First-principles data

## amorphous HfO2 with 6.7 OH per nm², carrying the product of Ru(dmbd)(CO)3 → Ru(dmbd)(CO)2* + CO, reaction Ru(dmbd)(CO)2* + H2 → Ru(dmbd)(CO)(H2)* + CO, 1.19 nm² cell, gas at 10 Pa
transition-state theory on r²SCAN+rVV10 results
remark: not checked against measurements; a higher saddle may lie on the way; one patch of a glass that a learned potential made; the ligand could probably leave far faster unaided; the precursor's own reaction is doubtful; the saddle covers only part of the step; with estimated vibrations
log₁₀ of the net reaction rate per surface site (s⁻¹) at 150 °C, side reactions ignored: -11.8
log₁₀ of the net reaction rate per surface site (s⁻¹) at 250 °C, side reactions ignored: -8.6
log₁₀ of the net reaction rate per surface site (s⁻¹) at 350 °C, side reactions ignored: -6.3
log₁₀ of the net reaction rate per surface site (s⁻¹) at 450 °C, side reactions ignored: -4.7

## gas-phase dissociative ionization e⁻ + SiH2(iBu) → SiH2 + iBu⁺ (rearranged) + 2 e⁻
B2GP-PLYP-D3(BJ)//ωB97X-D3(BJ) results
remark: not checked against measurements
thermochemical reaction threshold ΔE(0 K): 9.13 eV

## gaseous P(O)H2, name: dihydridooxophosphorus
ωB97X-D3(BJ) results
P partial atomic charge (Hirshfeld): 0.31 e
O partial atomic charge (Hirshfeld): -0.34 e
Hirshfeld atomic charge of each H: 0.02 e
integrated spin density on the P atom (Hirshfeld partitioning): 0.55
integrated spin density on the O atom (Hirshfeld partitioning): 0.33
integrated spin density on each H atom (Hirshfeld partitioning): 0.06

## methylated amorphous SiO2 as a model for SiOCH, with 2.8 Si–CH3 nm⁻² and 1.4 OH nm⁻², Mo(CO)6 adsorbed, 1.45 nm² supercell, gas pressure 10 Pa
transition-state theory on rev-vdW-DF2//r²SCAN+rVV10 results
remark: not checked against measurements; one patch of a glass that a learned potential made; the slab may have a lower form
base-10 logarithm of the equilibrium fractional coverage of the intact adsorbate at 250 °C, without reactions: -9.0

## bare Mo(110), Ga atom (bonded to 3 C, and to 3 Mo of the surface) of intact adsorbed GaEt3, coverage 0.89 per nm²
r²SCAN+rVV10 results
remark: at best metastable, as a reacted form is lower
min. Ga-C bond distance: 2.01 Å
longest Ga–C bond: 2.04 Å
shortest Ga–Mo bond length to the surface: 2.69 Å
Ga-Mo bond length to surface (max): 2.74 Å
vertical position with respect to the top non-H surface atom prior to adsorption: 2.2 Å

## pair of neutral Mn and Hg atoms in vacuum, lowest-energy state found, separate α and β spatial orbitals
scalar-relativistic r²SCAN results
N↑ − N↓ at 0.7 Å separation: 3
N↑ − N↓ at 0.8 Å separation: 3
N↑ − N↓ at 0.9 Å separation: 3
N↑ − N↓ at 1 Å separation: 3
N↑ − N↓ at 1.1 Å separation: 3
N↑ − N↓ at 1.2 Å separation: 3

## SiIN(CH3)2 on Si-terminated TiSi(210) (b < c < a setting)
rev-vdW-DF2 results
shortest interfacial N–Ti bond, adsorbate N to surface Ti: 2.32 Å
shortest interfacial Si–Ti bond, adsorbate Si to surface Ti: 2.43 Å
shortest silicon-silicon bond from adsorbate to surface: 2.67 Å
shortest interfacial I–Ti bond, adsorbate I to surface Ti: 2.93 Å
max. C-N bond length (adsorbate): 1.49 Å
r(N–Si) within the adsorbate: 1.84 Å

## clean (110)-oriented RuAl surface, surface Al atom (bonded to 6 Ru and 4 Al, and to Cl of the adsorbate; level with the adsorbate-free surface's top heavy atom) beside reacted SiH3Cl (split into SiH (on Ru), 2 × H (on Ru) and Cl (on Al and Ru)), adsorbate coverage of 1.00 per nm²
r²SCAN on r²SCAN+rVV10 geometries results
remark: other products may be lower
Q_Bader of Al (ground state): 2.00 e
QTAIM charge of Al in the presence of the core hole, including the hole's charge: 0.61 e

## CCCHCC(ads) → CCHCC(ads) + C(ads) on Ru(10-11)
rev-vdW-DF2 results
remark: this method missed its lab check
activation energy from the adsorbed reactant: 0.88 eV

## a single Cu adatom at a close-packed step, with Co in every second site of its edge, of Cu(100)
transition-state theory on r²SCAN+rVV10 with PBEsol's prefactor results
remark: this method missed its lab check on barriers; the added element's arrangement is assumed
terrace hopping rate per path at 25 °C: 130 s⁻¹
terrace hopping rate per path at 100 °C: 16000 s⁻¹
terrace hopping rate per path at 250 °C: 4e+06 s⁻¹
terrace hopping rate per path at 400 °C: 8.6e+07 s⁻¹

## O-deficient, La-doped monoclinic ZrO2 (P21/c), 6.25% of cation sites holding La and 1.56% of O sites empty for charge neutrality, Zr30La2O63 SQS supercell, one configuration, matched to the polar phase's (001) plane at 0% biaxial strain, own lowest-energy orientation
r²SCAN+rVV10 results
remark: not checked against measurements
εr^S (static, mean): 20.6
out-of-plane static permittivity at fixed strain, long axis along the film normal and twofold axis in plane: 17.5
orientationally averaged ε∞: 4.89
smallest principal component of the clamped static dielectric tensor: 17.2
intermediate principal static dielectric constant at constant strain: 22.0
largest eigenvalue of the static dielectric tensor at fixed strain: 22.6

## interstitial Cl in amorphous Ga-Zn oxide (Ga:Zn = 1:5), mean over 3 sites with 2 Zn around the defect's anion, Fermi level at the conduction band minimum, against ½Cl2
HSE06 results
remark: a learned potential made the glass; not checked against measurements
defect formation energy E^f[X^q] for q = -1: -1.64 eV

## amorphous SiCN:H with a hydrogen content of 39 at.% (simulation cell Si36N22C28H54), reaction Si-CH3 + HCl → Si-Cl + CH4 of one molecule with one Si-CH3 bond, after the molecule has cleaved one typical 1.86 Å bond between the attacked Si center with 2 N and 2 C ligands and a leaving C connected to 3 H and 1 Si at 110, 110 and 113 degrees to that bond
r²SCAN+rVV10 results
remark: the glass is a bond-switching model
distance from the molecule-derived Cl to the attacked Si site: 2.09 Å

## gaseous Ir(CO)(PF3), name: carbonyl(trifluorophosphine)iridium
ωB97M-V//ωB97X-D3(BJ) results
remark: not checked against measurements; unsure, as CCSD(T) disagrees
adiabatic EA: 1.92 eV
vertical electron detachment energy of the anion: 2.76 eV

## GaP, Ga vacancy, charge -2, spin 1/2, about C3v symmetry, nucleus: Ga with 4 P at 2.33 to 2.40 Å, 5.8 Å from the atom with the most spin, mean of 3 alike
PBEsol on HSE06 geometries results
N↑ − N↓ in the atom's Voronoi cell: 0.012 electrons

## In(NMe2)3 adsorbed on bare wurtzite ZnO(10-10), molecular adsorption, coverage 0.54 nm⁻²
RPBE-D3//r²SCAN+rVV10 results
remark: not checked against measurements; counts from the monomer, though the vapour can be largely dimers
adsorption energy (negative if bound): -4.23 eV